DFT results

alpha-cristobalite SiO2 (101) surface carrying 4.9 × 10¹⁴ single silanols/cm², band of the umbrella of CH3 bonded to O (one mode per cell) at the reacting site after the step O-H* + SiMe3(OMe) → O-SiMe2(OMe)* + CH4, in-plane cell area of 1.6 nm² by DFT-PBEsol (remark: not checked against measurements; the product may have lower forms; rough, from few k-points) → IR intensity per cell summed over both in-plane directions 0.2 km/mol